Computed values

## Nb3Te (Pm-3n), r2SCAN structure
LAK + Boltzmann transport with a constant mean free path results
remark: the same calculation in r2SCAN missed its lab check
ordinary Hall coefficient for ωcτ ≪ 1 at 295 K (RH < 0 for electrons): -3.13 ×10⁻¹⁰ m³/C

## Y-substituted wurtzite AlN (8.33% cation-site substitution), (0001) film at -2% biaxial strain, one quasi-random Al44Y4N48 cell
LDA results
remark: not checked against measurements
piezoelectrically stiffened longitudinal sound velocity along the c axis: 10.26 km/s

## vanadium trialuminide (VAl₃) (I4/mmm), (213) slab, outer planes as cut: V/Al/Al/Al at depths of 0.0/0.4/0.7/1.1 Å, axes: 3.8 × 3.8 × 8.3 Å
rev-vdW-DF2 results
remark: not checked against measurements
surface energy (at mid-range chemical potentials): 2.4 J/m2
surface energy (Al-poor limit): 2.3 J/m2
surface energy (Al-rich limit): 2.5 J/m2

## 1.85 at.% Al-substituted Si (Fd-3m, impurity density 9.2×10²⁰ cm⁻³), periodic array of neutral dopants, at the undoped r2SCAN lattice, no spin-orbit coupling
TASK on r2SCAN geometries results
remark: not checked against measurements
band velocity at the Fermi surface normalized to the undoped band's (corrected for the dopant array's band folding): 0.96
spectral weight of the unfolded band at the Fermi surface: 86 %
relative Al weight in the band's Fermi-surface states: 5.0 %
pre-doping band weight on the replaced atom at EF: 1.9 %

## alpha-quartz germanium dioxide, arsenic replacing oxygen
DD-RSH-CAM results
remark: the host's gap may be too wide; this method missed its lab check
acceptor level (0/−) above Ev: 6.37 eV
acceptor level (0/−) below Ec: 2.29 eV

## ruthenium (Ru) (P6₃/mmc), Be replacing Ru at the I1 fault, (0001) plane,
RPBE on r2SCAN geometries results
remark: not checked against measurements; the reference site may not be converged
segregation energy at the site closest to the fault plane (negative = bound): -0.118 eV
minimum segregation energy among sites near the fault, negative if attractive: -0.149 eV

## α-cristobalite SiO2(101) with 4.9 single silanols per nm², reaction O-H* + ZrCp(NMe2)3 → O-Zr(C5H5)(NMe2)2* + HNMe2 (first ligand exchange), 1.63 nm² cell
r2SCAN+rVV10 results
remark: this method missed its lab check on barriers; a barrierless path may exist; a higher saddle may lie on the way; the saddle covers only a later part of the step
Ea (relative to the path's starting point): 0.21 eV
energy of the transition state above the separated reactants: -1.15 eV
reverse barrier from the adsorbed products: 0.35 eV
maximum uphill energy along the full pathway through desorption, from any state to any later one: 0.21 eV

## gaseous GeCl2(OEt), name: dichloro(ethoxo)germanium
binary-encounter-Bethe (BEB) theory on Hartree-Fock orbitals with an ωB97M-V threshold results
remark: not checked against measurements
total electron-impact ionization cross section at 10 eV: 0.0882 Å²
total electron-impact ionization cross section at 12 eV: 0.279 Å²
total electron-impact ionization cross section at 15 eV: 1.47 Å²
total electron-impact ionization cross section at 20 eV: 4.87 Å²
total electron-impact ionization cross section at 30 eV: 9.93 Å²
total electron-impact ionization cross section at 50 eV: 14.3 Å²

## B-Ta2O5 (C2/c), Pt on Ta's site
r²SCAN results
remark: the spin is unsure
no. of unpaired e⁻ (charge -3): 0.0
Pt site-projected magnetic moment inside the PAW augmentation sphere, defect charge +3: 0.48 μB
Pt site-projected magnetic moment inside the PAW augmentation sphere, defect charge +2: 0.71 μB
Pt site-projected magnetic moment inside the PAW augmentation sphere, defect charge +1: 0.56 μB
Pt site-projected magnetic moment inside the PAW augmentation sphere, defect charge 0: 0.27 μB
Pt site-projected magnetic moment inside the PAW augmentation sphere, defect charge -2: 0.60 μB

## crystalline In(acac)3, molecular crystal, space group P21/c, 4 formula units per primitive cell, hypothetical packing copied from the Cr analogue
r2SCAN-D4//rev-vdW-DF2 results
remark: the same calculation in rev-vdW-DF2 missed its lab check on differences between like compounds; melting and decomposition are ignored; this method overstates metal-organics' vapor pressures, on average over tenfold; a very soft mode may overstate the entropy and pressure
decimal logarithm of the saturated vapour pressure in Pa at 25 °C: -1.5
decimal logarithm of the saturated vapour pressure in Pa at 50 °C: 0.3
decimal logarithm of the saturated vapour pressure in Pa at 100 °C: 3.0
decimal logarithm of the saturated vapour pressure in Pa at 150 °C: 5.1
temperature at which the vapour pressure of the solid reaches 1 Torr: 355 K

## dissociative (e,2e) reaction of gas-phase SiF(OSiH₃) leading to neutral Si(OSiH₃) and the F⁺ ion
CCSD(T)//ωB97X-D3(BJ) results
remark: not checked against measurements
minimum energy thermochemically required for the reaction at 0 K: 23.88 eV

## the reaction CCHC* → CHC* + C* on Rh(211)
harmonic transition-state theory on RPBE//rev-vdW-DF2 results
log10 of the forward rate constant in s⁻¹ at 200 °C: 1.3
log10 of the forward rate constant in s⁻¹ at 300 °C: 3.4
log10 of the forward rate constant in s⁻¹ at 400 °C: 4.9
log10 of the backward rate constant in site⁻¹ s⁻¹ at 300 °C and unit coverages: -4.3